compound; symmetry; system; functional; remark; result
C6H8O4; P1; -; r2SCAN; -; hole conductivity effective mass (directional harmonic mean) 4.961 m_0
tetragonal perovskite potassium niobate; -; ε_biax = -2% in the (110) plane; r2SCAN; doubtful; hole conductivity effective mass (directional harmonic mean) 1.458 m_0
Ba2Lu2S5; Ima2; -; BLYP; -; hole conductivity effective mass (directional harmonic mean) 0.478 m_0
CCl3F3Si; C2/m; at p = 3 GPa; rVV10; -; hole conductivity effective mass (directional harmonic mean) 1.988 m_0
Si3CS8; C2; -; PBEsol+D3(BJ); -; hole conductivity effective mass (directional harmonic mean) 1.266 m_0
GeSb4S7; P-3m1; ε_biax = -0.75% in the (0001) plane; rev-vdW-DF2; -; "hole conductivity effective mass (directional harmonic mean) 0.344 m_0; E(ε) − E(0) 0.982 meV/atom; average in-plane stress (tensile positive) -0.838 GPa"
Cs2SnClBr5; I4mm; -; PBEsol; doubtful; hole conductivity effective mass (directional harmonic mean) 1.088 m_0
C4H6Cl10Ge4; P-1; -; r2SCAN+D3(BJ); -; hole conductivity effective mass (directional harmonic mean) 1.772 m_0
Cd2MgZn3S6; Pm; -; PBEsol; -; hole conductivity effective mass (directional harmonic mean) 0.457 m_0
SeO2Cl2; Fdd2; at p = 2 GPa; GLLB-SC; doubtful; hole conductivity effective mass (directional harmonic mean) 3.256 m_0
Sr3Bi2Se6; R-3m; -2.4% [1-100] uniaxial strain; rev-vdW-DF2; -; "hole conductivity effective mass (directional harmonic mean) 0.568 m_0; E(ε) − E(0) 3.106 meV/atom; uniaxial stress (tension positive) -1.347 GPa"
C3H9ClSi; P2_1/m; under +3.6% shear between [001] and [010]; MGGAC; doubtful; hole conductivity effective mass (directional harmonic mean) 2.324 m_0
ordered SnTe0.25S1.75; P3m1; ε_biax = -1.5% in the (0001) plane; r2SCAN+D3(BJ); -; "hole conductivity effective mass (directional harmonic mean) 0.498 m_0; E(ε) − E(0) 5.226 meV/atom; average in-plane stress (tensile positive) -2.338 GPa"
Mg3P2O8; Cmce; -; mBJ; doubtful; hole conductivity effective mass (directional harmonic mean) 3.247 m_0
TiSnPt2S8; C2/m; -; GFN1-xTB (tight binding); -; hole conductivity effective mass (directional harmonic mean) 0.663 m_0
Pb2GeTe3; Immm; -; PBEsol; -; hole conductivity effective mass (directional harmonic mean) 0.327 m_0
hexagonal mercury(II) oxide; -; ε_biax = +0.75% in the (10-10) plane; vdW-DF-C09; doubtful; hole conductivity effective mass (directional harmonic mean) 1.098 m_0
Na4GaCl5; C2/m; ε_biax = +2% in the (001) plane; PBEsol; -; "hole conductivity effective mass (directional harmonic mean) 2.240 m_0; E(ε) − E(0) 2.128 meV/atom; average in-plane stress (tensile positive) 0.882 GPa"
GaAl3P3As; Pm; -; r2SCAN; -; hole conductivity effective mass (directional harmonic mean) 0.296 m_0
C2H8CdI2N4Te2; P2_1/c; -; r2SCAN+D3(BJ); -; hole conductivity effective mass (directional harmonic mean) 2.225 m_0
Na3TeF; Pm-3m; -; PBEsol+D3(BJ); -; hole conductivity effective mass (directional harmonic mean) 0.752 m_0
orthorhombic BTO; -; under +3.6% shear between [001] and [010]; WC; doubtful; hole conductivity effective mass (directional harmonic mean) 1.206 m_0
C4H8N3O4As; P1; at the lattice parameters of C4H8N3O4P; r2SCAN+D3(BJ); doubtful: two programs disagree under rVV10; hole conductivity effective mass (directional harmonic mean) 4.684 m_0
In2GaAlP4; R3m; +1.6% biaxial strain in the (0001) plane, other dimensions held; LAK; -; hole conductivity effective mass (directional harmonic mean) 0.289 m_0
C6H8B2Te4; P-1; at p = 0.5 GPa; LDA; -; hole conductivity effective mass (directional harmonic mean) 1.256 m_0
C10H4F3NO2S; P2_1/c; at p = 8 GPa; optB88-vdW; doubtful; hole conductivity effective mass (directional harmonic mean) 4.561 m_0
PbSnS2; Amm2; ε_biax = +2% in the (001) plane; rVV10; -; "hole conductivity effective mass (directional harmonic mean) 0.235 m_0; E(ε) − E(0) 7.372 meV/atom; average in-plane stress (tensile positive) 2.256 GPa"
K4CdAsP; R3m; -; PBEsol; -; hole conductivity effective mass (directional harmonic mean) 2.007 m_0
magnesium chloride; -; 2D sheet, biaxial strain ε∥ = +0.5%; r2SCAN; -; "hole conductivity effective mass (directional harmonic mean) 1.005 m_0; E(ε) − E(0) 0.132 meV/atom; mean normal membrane stress (tension positive) 0.268 N/m"
La6UO12; R-3; ε_biax = +1% in the (0001) plane; r2SCAN; -; "hole conductivity effective mass (directional harmonic mean) 3.321 m_0; E(ε) − E(0) 2.413 meV/atom; average in-plane stress (tensile positive) 2.302 GPa"
K2HgSiTe4; I-42m; +1.5% uniaxial deformation along [001], cell otherwise fixed; HSE06; doubtful; hole conductivity effective mass (directional harmonic mean) 0.783 m_0
P2S2Se; R-3m; -; HLE17; -; hole conductivity effective mass (directional harmonic mean) 0.525 m_0